compound & symmetry & system & functional & remark & result \\
\hline
Ag2CuPSe4 & I-4 & - & HSE & - & formation energy -0.22 eV per atom \\
Ta3Co4Be7B & Fm-3m & - & r²SCAN & - & magnetic moment per atom 0.00 μ_B/atom \\
(110) Ir2Pb2O7 pyrochlore surface & - & - & r²SCAN & - & work function φ 5.13 eV \\
Hf2Sn2C & P-3m1 & - & r²SCAN & - & density 9.76 g cm⁻³; atomization energy per atom 5.83 eV per atom; density of states at the Fermi level 0.743 per eV per atom \\
HgSi2O4 & R-3m & interstitial H & r²SCAN+rVV10, against HSE06's band edges & relaxed again to a c axis 24% shorter than its try's & donor level below the CBM 1.37 eV; energy of the defect's acceptor level (E_VBM = 0) 0.23 eV; min(ET − EV, EC − ET) for the deepest defect level 0.23 eV; H⁺ interstitial formation energy at the valence band edge 1.87 eV \\
gamma′-Co3Ta & - & - & r²SCAN & - & shear modulus 91 GPa; tensile modulus 243 GPa \\
SrKSiTe3 & No. 14 & - & r²SCAN & - & magnetic moment per atom 0.00 μ_B/atom \\
cadmium platinum selenide Cd23PtSe24 & No. 2 & (110) facet & r²SCAN & perhaps lowered by a distortion & surface formation energy 0.42 J m⁻² \\